Simulation summary

Calculations on Sn2Sb2Te5 (space group P-1) with PBEsol yield a volume of 32.2 Å³/atom.